DFT results

At the PBEsol level, the band of the bend of CH bonded to two C and Ru (the 4th highest in wavenumber of 4 such; 5 modes per cell) at the reacting site after the step N-H* + RuCp2 → N-Ru(C5H5)* + CpH on β-Si₃N₄(0001) functionalized with NH₂ at 6.0/nm² and NH at 6.0/nm² (1.5 nm² cell) (remark: not checked against measurements; the product may have lower forms; rough, from few k-points) shows an in-plane infrared intensity Ix + Iy per cell of 110 km/mol.
At the RPBE//r2SCAN+rVV10 level, the etch step (*Si)(*SiH)2Si• + Br2(g) → (*Si)(*SiH)2SiBr + Br(g) (the dangling bond taking Br from Br2) on Si(110) with a single hydrogen atom chemisorbed on each first-layer silicon atom (1.25 nm² cell) (remark: not checked against measurements) shows a desorption energy of the gas-phase product of 0.27 eV.